At the r2SCAN level, Ti3C2Ta (space group P63/mmc) shows a density of states N(E) averaged over approximately E_F ± 0.4 eV of 0.577 states/eV per atom.
According to PBE, W2TaO8 (space group Amm2) has a density of states N(E) averaged over approximately E_F ± 0.4 eV of 0.198 states/eV per atom.
At the PBE level, Ni5S8 (space group C2/m) (-1% equibiaxial strain in (001)) shows a density of states N(E) averaged over approximately E_F ± 0.4 eV of 0.577 states/eV per atom, an E_strain of 1.399 meV atom⁻¹ and a ⟨σ_∥⟩ (tension positive) of -1.282 GPa.
According to AM05, AlMo3C2 MAX phase (+2.4% equibiaxial strain in (0001)) has a density of states N(E) averaged over approximately E_F ± 0.4 eV of 0.732 states/eV per atom.
According to AM05, MoW2S9 (space group P-3m1) has a density of states N(E) averaged over approximately E_F ± 0.4 eV of 0.650 states/eV per atom.
According to PBE, Ga2Al2Cu7 (space group P-6m2) (uniaxial strain ε = +2% along [1-100]) has a density of states N(E) averaged over approximately E_F ± 0.4 eV of 0.227 states/eV per atom, an E_strain of 2.561 meV atom⁻¹ and a σ (uniaxial, tension positive) of 2.774 GPa.
At the LDA level, Ge3C2S2 (space group P3) (+1% equibiaxial strain in (0001)) shows a density of states N(E) averaged over approximately E_F ± 0.4 eV of 0.176 states/eV per atom.
According to PBE, NbTiAlC (space group P-3m1) has a density of states N(E) averaged over approximately E_F ± 0.4 eV of 0.343 states/eV per atom.
At the r2SCAN level, ZrW3O8 (space group P2/m) shows a density of states N(E) averaged over approximately E_F ± 0.4 eV of 0.370 states/eV per atom.
At the LDA level, ReW3Se8 (space group Pmm2) shows a density of states N(E) averaged over approximately E_F ± 0.4 eV of 0.212 states/eV per atom.
According to PBE, klockmannite cupric selenide (at 10 gigapascals) has a density of states N(E) averaged over approximately E_F ± 0.4 eV of 0.322 states/eV per atom.
According to revPBE, TiCrCN (space group Cm) (ε = +3.6% along [010], all other strain components zero) has a density of states N(E) averaged over approximately E_F ± 0.4 eV of 0.255 states/eV per atom and a maximum local spin moment of 1.989 μ_B.
According to PBEsol, HfTaMoC3 (space group P-3m1) has a density of states N(E) averaged over approximately E_F ± 0.4 eV of 0.348 states/eV per atom.
At the LDA level, MgCo6Si6 (space group P6/mmm) (on the lattice of MgCo6Ge6) shows a density of states N(E) averaged over approximately E_F ± 0.4 eV of 0.630 states/eV per atom.
At the LDA level, MoVTi2Si8 (space group C222) (applied [100]–[001] shear of +2.25%) shows a density of states N(E) averaged over approximately E_F ± 0.4 eV of 0.362 states/eV per atom, an E_strain of 2.963 meV atom⁻¹ and a shear stress of 3.223 GPa.
At the PBE level, C14 Laves phase Zn2Mg (remark: doubtful) shows a density of states N(E) averaged over approximately E_F ± 0.4 eV of 0.264 states/eV per atom.
At the optB88-vdW level, Cu2PBr (space group P-6m2) (at 2 gigapascals) shows a density of states N(E) averaged over approximately E_F ± 0.4 eV of 0.356 states/eV per atom.
At the PBE level, Nb2NiSe6 (space group P42/mnm) shows a density of states N(E) averaged over approximately E_F ± 0.4 eV of 0.610 states/eV per atom.
According to PBEsol, Al8BC5 (space group R-3m) (uniaxial strain ε = -1.6% along [0001]) (remark: doubtful) has a density of states N(E) averaged over approximately E_F ± 0.4 eV of 0.188 states/eV per atom.
According to PBE, CuAg2Co3 (space group P3m1) (+0.8% equibiaxial strain in (0001)) has a density of states N(E) averaged over approximately E_F ± 0.4 eV of 0.835 states/eV per atom, a degree of spin polarisation around E_F of -60.53 %, a maximum local spin moment of 1.744 μ_B, an E_strain of 1.522 meV atom⁻¹ and a ⟨σ_∥⟩ (tension positive) of 2.145 GPa.
At the PBEsol level, V3TiO8 (space group Cmmm) shows a density of states N(E) averaged over approximately E_F ± 0.4 eV of 0.477 states/eV per atom, a degree of spin polarisation around E_F of 76.67 % and a maximum local spin moment of 0.776 μ_B.
According to PBE, delta-molybdenum mononitride (space group P63mc) (uniaxial strain ε = -0.5% along [0001]) has a density of states N(E) averaged over approximately E_F ± 0.4 eV of 0.402 states/eV per atom, an E_strain of 0.553 meV atom⁻¹ and a σ (uniaxial, tension positive) of -2.965 GPa.
At the LDA level, W2ThLaB8 (space group Amm2) (ε_biax = +1.5% in the (001) plane, all other strains zero) shows a density of states N(E) averaged over approximately E_F ± 0.4 eV of 0.260 states/eV per atom.
At the PBEsol level, Co6HfGe6 (space group P6/mmm) shows a density of states N(E) averaged over approximately E_F ± 0.4 eV of 0.757 states/eV per atom.
According to PBE, Pd3As (space group I-4) (-1% equibiaxial strain in (001)) has a density of states N(E) averaged over approximately E_F ± 0.4 eV of 0.432 states/eV per atom.
According to r2SCAN+D3(BJ), AlPN2 (space group P3m1) has a density of states N(E) averaged over approximately E_F ± 0.4 eV of 0.145 states/eV per atom.
At the TPSS level, TiHf2ZrSe8 (space group C222) shows a density of states N(E) averaged over approximately E_F ± 0.4 eV of 0.196 states/eV per atom.
At the PBEsol level, ordered NiGe0.125Si0.875 (space group Cm) shows a density of states N(E) averaged over approximately E_F ± 0.4 eV of 0.277 states/eV per atom.
At the PBEsol level, Ti5W3Si6Ge2 (space group Pmm2) shows a density of states N(E) averaged over approximately E_F ± 0.4 eV of 0.495 states/eV per atom.
At the PBEsol level, MoNbN2 (space group Cm) (-1% equibiaxial strain in (001)) shows a density of states N(E) averaged over approximately E_F ± 0.4 eV of 0.374 states/eV per atom, an E_strain of 5.123 meV atom⁻¹ and a ⟨σ_∥⟩ (tension positive) of -7.770 GPa.
According to PBEsol, TiW3S7Se (space group P3m1) has a density of states N(E) averaged over approximately E_F ± 0.4 eV of 0.146 states/eV per atom.
At the PBEsol level, In3B5N8 (space group P3m1) shows a density of states N(E) averaged over approximately E_F ± 0.4 eV of 0.253 states/eV per atom.